Simulation summary

crystal & case & method & remark & passivation reaction energy (negative if exothermic) exchanging atoms with H2 molecules (Fermi level at mid-gap of GaN) [eV] \\
\hline
Ga dangling bond with N_3 back-bonding and an added H, near the HfO$_{2}$-on-GaN(0001) interface & 0.7 Å into the GaN from interface 1, the Ga face, (0001), of GaN against HfO2 & DFT (r2SCAN) & one site in one model; a lower structure may be missing; not checked against measurements & -0.20 \\
S on N's site with added H near the interface of Al2O3 on GaN(0001) & 4.1 Å into the GaN from interface 1, the Ga face, (0001), of GaN against Al2O3 & hybrid DFT (HSE06) & one site in one model; its depth differs with its charge; not checked against measurements & 0.29 \\